DFT results

SCAN predicts that RuCoSi4 [R-3m, no. 166] (remark: doubtful: it includes the strain energy of another functional's geometry) has a formation energy of -0.3 eV/atom.